According to BEEF-vdW, LaTa2Fe3 [P4/mmm] (spins alternating (100) planes) (remark: doubtful: it includes the strain energy of another functional's geometry) has an energy relative to the ferromagnetic start of 1.00 meV per Fe atom.
At the PBEsol+SOC level, iron gallium oxide (Fe$_2$Ga$_2$O$_5$) [P$\bar{3}$m1] (spins alternating (11-20) planes) (remark: doubtful: it includes the strain energy of another functional's geometry) shows an energy relative to the ferromagnetic start of 164.7 meV per Fe atom.
According to MS2, Fe$_8$Al$_3$ intermetallic [R$\bar{3}$m] (no spin) (remark: doubtful: it includes the strain energy of another functional's geometry) has an energy relative to the ferromagnetic start of 417.7 meV per Fe atom.
According to PBEsol, Ta3Nb4Fe [P4/mmm] (spins alternating (100) planes) (remark: doubtful: differences from other cells or methods may come from unequal k-meshes, smearings or other settings) has an energy relative to the ferromagnetic start of 48.47 meV per Fe atom.
According to r2SCAN, iron gallium germanide (Fe$_{12}$GaGe$_3$) [Imm2] (no spin) (remark: doubtful: it includes the strain energy of another functional's geometry) has an energy relative to the ferromagnetic start of 835.0 meV per Fe atom.
At the r2SCAN level, lanthanum iron gallium sulfide (La$_3$FeGaS$_7$) [P6$_3$] (spins alternating (0001) planes) (remark: doubtful: it includes the strain energy of another functional's geometry) shows an energy relative to the ferromagnetic start of -884.3 meV per Fe atom.
At the vdW-DF-cx level, LiFeI4 [P2/m] (spins alternating (001) planes) (remark: doubtful: it includes the strain energy of another functional's geometry) shows an energy relative to the ferromagnetic start of -19.30 meV per Fe atom.
At the WC level, Fe6CdSi [R-3m] (no spin) (remark: doubtful: it includes the strain energy of another functional's geometry) shows an energy relative to the ferromagnetic start of 229.7 meV per Fe atom.
According to r2SCAN+rVV10, Fe$_3$Au$_8$ intermetallic [C2/m] (no spin) has an energy relative to the ferromagnetic start of 1935 meV per Fe atom.
According to HSE06, LaFe$_2$Ga intermetallic [P6$_3$/mmc] (spins alternating (11-20) planes) (remark: doubtful: it includes the strain energy of another functional's geometry) has an energy relative to the ferromagnetic start of 265.3 meV per Fe atom.
According to rMS-RPBEl, Fe$_4$SiGe$_3$ [Cm] (no spin) (remark: doubtful: it includes the strain energy of another functional's geometry) has an energy relative to the ferromagnetic start of 207.0 meV per Fe atom.
According to r2SCAN+rVV10, trigonal FeGa$_2$S$_4$ (no spin) has an energy relative to the ferromagnetic start of 316.0 meV per Fe atom.